ordered PbBeS0.5Se1.5 (P3m1, No. 156) was studied in hybrid DFT (HSE06), where its calculated minimum direct energy gap equals 1.323 eV. CaSb2S3O (Cm, No. 8) was studied in SevenNet-0 (machine-learned potential), where its formation energy per atom equals -0.97 eV per atom. Within DFT (r2SCAN), Ba2Nb2Se2OF2 (I4/mmm, No. 139) (remark: doubtful) is found to have a N(E) within ~0.2 eV of E_F of 0.423 states/eV per atom. Within r²SCAN+SOC, ordered Ba0.5Ca0.5AuZn (P-3m1, No. 164) is found to have a N(E) within ~0.2 eV of E_F of 0.534 states/eV per atom.